DFT results

PET-OMat-S (machine-learned potential) predicts that FeCoPtNi intermetallic (space group No. 47) (+1% uniaxial strain parallel to [010]) has a total energy per atom referenced to zero strain of 0.560 meV atom⁻¹ and a uniaxial stress (+ tensile, − compressive) of 1.433 GPa.

rev-vdW-DF2 gives AlGa3Te3Se (space group No. 8) (under biaxial strain of +1% in the (001) plane) a total energy per atom referenced to zero strain of 1.423 meV atom⁻¹ and an average of the two in-plane principal stresses (tension taken as positive) of 0.835 GPa.

SevenNet-l3i5 (machine-learned potential) gives TiW2Mn (space group P4/nmm) (+1.2% biaxial strain in the (001) plane) a total energy per atom referenced to zero strain of 2.945 meV atom⁻¹ and an average of the two in-plane principal stresses (tension taken as positive) of 2.678 GPa.

rigid-ion Morse (force field) gives monoclinic ZrO2 (space group No. 14) (-3% uniaxial strain parallel to [001]) a total energy per atom referenced to zero strain of 6.984 meV atom⁻¹ and a uniaxial stress (+ tensile, − compressive) of -6.622 GPa.

DFT-r2SCAN gives Ga3In3P2Sb4 (space group Cm) (+3% biaxial strain in the (001) plane) a total energy per atom referenced to zero strain of 17.17 meV atom⁻¹ and an average of the two in-plane principal stresses (tension taken as positive) of 3.053 GPa.

DFT-r2SCAN predicts that CsInI3 (cesium indium iodide) (space group No. 148) (under biaxial strain of -1.5% in the (0001) plane) has a total energy per atom referenced to zero strain of 1.747 meV atom⁻¹ and an average of the two in-plane principal stresses (tension taken as positive) of -0.415 GPa.

DFT-r2SCAN gives CaMn2O5 (calcium manganese oxide) (space group No. 59) (+3% axial strain along [001] at fixed cross-section) (remark: doubtful) a total energy per atom referenced to zero strain of 2.163 meV atom⁻¹.

GFN1-xTB (tight binding) predicts that In3AlP3As (space group P3m1) (-1.5% biaxial strain in the (0001) plane) has a total energy per atom referenced to zero strain of 4.270 meV atom⁻¹ and an average of the two in-plane principal stresses (tension taken as positive) of -1.797 GPa.

PET-OMAD-S+D3(BJ) (machine-learned potential) predicts that C5H9NO6S (space group P-1) (+3% uniaxial strain along [001]) has a total energy per atom referenced to zero strain of 0.708 meV atom⁻¹ and a uniaxial stress (+ tensile, − compressive) of 0.802 GPa.

PET-OMAD-S (machine-learned potential) gives Cd5Zn2S6Se (space group No. 160) (-1% uniaxial strain parallel to [0001]) a total energy per atom referenced to zero strain of 0.541 meV atom⁻¹ and a uniaxial stress (+ tensile, − compressive) of -0.750 GPa.

r2SCAN+D3(BJ) predicts that In4Ga2Te3Se3 (space group No. 156) (under biaxial strain of -1.2% in the (0001) plane) has a total energy per atom referenced to zero strain of 2.478 meV atom⁻¹ and an average of the two in-plane principal stresses (tension taken as positive) of -1.055 GPa.

MACE-MPA-0 (machine-learned potential) predicts that CoNi3Si4 (cobalt nickel silicide) (space group No. 146) (under biaxial strain of +1% in the (11-20) plane) has a total energy per atom referenced to zero strain of 2.101 meV atom⁻¹ and an average of the two in-plane principal stresses (tension taken as positive) of 3.028 GPa.

DFT-r2SCAN predicts that CaRuO4 (space group I41/amd) (-3% biaxial strain in the (001) plane, other dimensions held) (remark: doubtful) has a total energy per atom referenced to zero strain of 17.51 meV atom⁻¹.

rVV10 gives graphite (C) (space group No. 194) (+1.5% [11-20]/[0001] shear strain) a total energy per atom referenced to zero strain of 0.027 meV atom⁻¹ and a shearing stress (τ) of 0.064 GPa.

DFT-r2SCAN predicts that ScGaNb2O8 (scandium gallium niobium oxide) (space group No. 2) (under biaxial strain of +1.5% in the (010) plane) has a total energy per atom referenced to zero strain of 5.158 meV atom⁻¹ and an average of the two in-plane principal stresses (tension taken as positive) of 5.139 GPa.

PET-OMAD-S (machine-learned potential) predicts that Ta11W intermetallic (space group No. 65) (under biaxial strain of +4.5% in the (001) plane) has a total energy per atom referenced to zero strain of 31.51 meV atom⁻¹ and an average of the two in-plane principal stresses (tension taken as positive) of 7.356 GPa.

DFT-r2SCAN predicts that TiNiZn5 intermetallic (space group No. 123) (under biaxial strain of +2.4% in the (001) plane) (remark: doubtful) has a total energy per atom referenced to zero strain of 2.896 meV atom⁻¹.

LAK gives open-framework Si (Si24) (space group Cmcm) (+1.12% shear strain between [010] and [100]) a total energy per atom referenced to zero strain of 0.498 meV atom⁻¹ and a shearing stress (τ) of 0.653 GPa.

r2SCAN+D3(BJ) gives C2N4O4Te3 (space group No. 15) (+1.2% uniaxial strain parallel to [010]) a total energy per atom referenced to zero strain of 0.347 meV atom⁻¹ and a uniaxial stress (+ tensile, − compressive) of 0.556 GPa.

EAM (force field) gives Fe3Pt12Al intermetallic (space group No. 123) (under biaxial strain of +0.75% in the (001) plane) a total energy per atom referenced to zero strain of 1.191 meV atom⁻¹ and an average of the two in-plane principal stresses (tension taken as positive) of 1.778 GPa.

PET-OMAD-S+D3(BJ) (machine-learned potential) gives AlSCl (space group No. 160) (+1.6% axial strain along [11-20] at fixed cross-section) a total energy per atom referenced to zero strain of 1.559 meV atom⁻¹ and a uniaxial stress (+ tensile, − compressive) of 1.414 GPa.

DFT-r2SCAN predicts that Cu6BiSbSe8 (space group No. 38) (under biaxial strain of +3.6% in the (001) plane) has a total energy per atom referenced to zero strain of 8.706 meV atom⁻¹ and an average of the two in-plane principal stresses (tension taken as positive) of 1.642 GPa.

PET-OMat-S (machine-learned potential) gives trirutile MgTa2O6 (+1.5% uniaxial strain parallel to [110]) a total energy per atom referenced to zero strain of 2.713 meV atom⁻¹ and a uniaxial stress (+ tensile, − compressive) of 4.871 GPa.

DFT-HSE06 predicts that c-Hf3N4 (under biaxial strain of +3% in the (110) plane) (remark: doubtful) has a total energy per atom referenced to zero strain of 21.69 meV atom⁻¹.